Simulation summary

MoSi2-type FeAl2 (I4/mmm) by r2SCAN => largest spin moment within a sphere 0.91 μB
W$_2$FeNi$_6$ (#12) by r2SCAN => largest spin moment within a sphere 2.14 μB
CaMnSb$_3$ (#57) by r2SCAN => largest spin moment within a sphere 3.80 μB, best other order less best altermagnet -65 meV per magnetic atom
Co(SO$_4$)F (#2) by r2SCAN+U => largest spin moment within a sphere 3.07 μB, best other order less best altermagnet -9.2 meV per magnetic atom
VMnAl (#156) by r2SCAN => largest spin moment within a sphere 2.89 μB
Rb$_3$LiNp$_2$S$_6$ (#12) by r2SCAN+rVV10 => largest spin moment within a sphere 2.94 μB
Bi$_2$V$_3$S$_6$ (#193) by r2SCAN => largest spin moment within a sphere 1.00 μB
VNi$_4$Ga$_3$ (#123) by r2SCAN => largest spin moment within a sphere 1.23 μB
NiFeTeO$_6$ (#102) by r2SCAN+U => largest spin moment within a sphere 3.90 μB, best other order less best altermagnet -13 meV per magnetic atom
Hf$_3$Co$_2$Zn$_3$ (#189) by r2SCAN => largest spin moment within a sphere 0.78 μB, mean spin splitting in the top 1 eV of filled states 0.023 eV, mean spin splitting in the bottom 1 eV of empty states 0.012 eV, largest spin polarisation of a current 0.0 %, best other order less best altermagnet 4.2 meV per magnetic atom
CoRh$_2$Ir$_8$ (#12) by r2SCAN => largest spin moment within a sphere 1.97 μB
Sc$_2$MnFe$_3$ (#194) by r2SCAN => largest spin moment within a sphere 3.16 μB, mean spin splitting in the top 1 eV of filled states 0.012 eV, mean spin splitting in the bottom 1 eV of empty states 0.021 eV, largest spin polarisation of a current 0.0 %, best other order less best altermagnet 7.8 meV per magnetic atom
SrV(AsO$_4$)$_2$ (#12) by r2SCAN+U => largest spin moment within a sphere 0.80 μB
V$_3$Sn (#223) by r2SCAN => largest spin moment within a sphere 1.51 μB
Sc$_8$Ag$_2$In (#12) by r2SCAN => largest spin moment within a sphere 0.23 μB
TcI$_4$ (technetium(IV) iodide) (#13) by r2SCAN+rVV10 => largest spin moment within a sphere 2.07 μB